At the r²SCAN+D3(BJ) level, Br6F3La2Y in C2/m shows a mean distance from La to its 2 nearest neighbours of 2.302 Å.